* C54 TiSi2(001)/TiN(111) (N-terminated) coincidence interface with As at a substitutional Si site, solute coverage of one atom per 1.38 nm², surface unit cells matched 7:19, relative rotation 4.2°, -3.1% and -3.6% strain on TiN, a < b < c setting: r2SCAN (remark: not checked against measurements; an idealized interface, with no sites tried inside the TiN; the host has moments that may be an artifact; the conductor would break within itself first; the fracture surfaces are metastable) free-surface segregation energy from a substitutional site in bulk TiSi2 (negative if bound), solute on the TiSi2 fracture surface -1.50 eV